First-principles data

According to r2SCAN on r2SCAN+rVV10 geometries, a surface Mo atom (bonded to 10 Mo, and to Cl of the adsorbate; 0.1 Å above the adsorbate-free surface's top heavy atom; one of 5 alike) beside the adsorbed product of the step TaCl5 → TaCl4* + Cl* on clean Mo(110) (coverage = 0.89/nm2) (remark: the product may have lower forms) has a Q$_{Bader}$ of Mo (ground state) of 0.06 e, a Bader charge on Mo in the core-hole state, including the charge of the hole of -0.36 e and a range of initial-state Mo 3d5/2 core-level shifts among like atoms (max − min) of 0.07 eV. According to PBEsol, Sb_3 cluster on the clean α-Al$_2$O$_3$(0001) surface (before reaction with the surface) (remark: the same calculation in r2SCAN+rVV10 missed its lab check; the flat form isn't level) has an energy of the heaped or upright form less the flat-lying form of 1.33 eV. At the r2SCAN level, a defect pair of a substitutional nitrogen impurity at the oxygen site and an interstitial copper atom (N$_\text{O}$–Cu$_\text{i}$) in monoclinic hafnium(IV) oxide in No. 14 (most stable configuration of each charge state) (remark: not checked against measurements) shows a V$_{rel}$ (q = 0) of 8.2 Å^3, a strain derivative of the formation energy in charge state 0 under tensile biaxial strain in the (001) plane of -134 meV/% and a strain derivative of the defect formation energy under uniaxial tension along [100], charge state 0 of -53 meV/%. According to rev-vdW-DF2, phenol adsorbed on bare Ir(111) (coverage 0.98 per nm², intact) (remark: the same calculation in r2SCAN+rVV10 missed its lab check) has a ΔE$_{ads}$ (negative means binding) of -2.11 eV.